First-principles data

formula & symmetry & case & theory & remark & result & expt. \\
\hline
Mg2Sc6O & Fm-3m & -4.5% biaxial strain in the (110) plane & DFT (LDA) & - & average DOS within approximately ±0.2 eV of the Fermi level 1.149 states/eV per atom & - \\
Cr-Co-Pt compound CrCoPt2 & P4/mmm & - & DFT (LDA) & doubtful & average DOS within approximately ±0.2 eV of the Fermi level 1.012 states/eV per atom; average Fermi velocity 3.008 10⁵ m/s; spin polarisation in the vicinity of the Fermi level 84.54 %; maximum site-projected spin moment 2.283 μ_B & - \\
hafnium chromium silicide Hf2CrSi6 & C222 & - & WC & - & average DOS within approximately ±0.2 eV of the Fermi level 0.319 states/eV per atom & - \\
SnV2S5Te & P3m1 & - & PBEsol+SOC & - & average DOS within approximately ±0.2 eV of the Fermi level 0.446 states/eV per atom; maximum site-projected spin moment 0.710 μ_B; max. abs. orbital moment on a single atom 0.017 μ_B & - \\
Z-phase NbCrN & - & - & DFT (LDA) & - & average DOS within approximately ±0.2 eV of the Fermi level 0.377 states/eV per atom & - \\
rubidium copper nickel chloride Rb2CuNiCl6 & P-3m1 & - & DFT (LDA) & - & average DOS within approximately ±0.2 eV of the Fermi level 0.769 states/eV per atom; spin polarisation in the vicinity of the Fermi level -13.82 %; maximum site-projected spin moment 1.273 μ_B & - \\
chromium sulfide CrS & P6_3/mmc & - & DFT (LDA) & not the ground state; doubtful: it relaxed to a cell whose proportions differ from the given one's by over 8% & average DOS within approximately ±0.2 eV of the Fermi level 1.246 states/eV per atom; average Fermi velocity 2.708 10⁵ m/s; maximum site-projected spin moment 0.000 μ_B & CrS (monoclinic, C2/c): ordered moment 3.4 μB (for Cr, neutron diffraction) \\
A15 Cr3Pt & - & - & r2SCAN-L & - & average DOS within approximately ±0.2 eV of the Fermi level 1.499 states/eV per atom & - \\